compound, space group, system, method, theoretical band gap [eV]
KLaO₆Ti₂, Amm2, at 8 GPa, DFT (r2SCAN), 2.34
AlAsInP, Pmm2, "-3% biaxial strain in the (001) plane, other dimensions held", LAK, 1.59
Al4PAs2Sb, Pm, -1.5% biaxial strain in the (010) plane, HSE06@PBE, 1.49
tetragonal O₃PbTi, -, -, HSEsol, 3.23
rorisite (CaClF), P4/nmm, at 10 GPa, DFT (LDA), 5.13
Pb4C3Ge, Amm2, -, DFT (PBE), 0.00
O₆Pb₂TiZr, Pmm2, +2.4% biaxial strain in the (001) plane, DFT (PBE), 2.37
PdPtSn₈, C222, +2% uniaxial strain along [100], DFT (PBE), 0.00